At the level of a mean-field microkinetic model on rev-vdW-DF2 (worse than guessing on published processes), thermal ALD of Rh on Rh(111) from Rh(C2H4)2(acac), then HCOOH (doses: 10 Pa for 2 s then 100 Pa for 10 s, with 5 s purges, acac: acetylacetonate) (remark: this model missed its lab check; the model has no sink for the precursor's carbon, so any that stays limits growth; no growth of Rh, with solid C favoured; that may be false, as this functional puts deposition too far uphill) shows a net Rh growth per cycle (200 °C) of 0.0050 atoms/nm².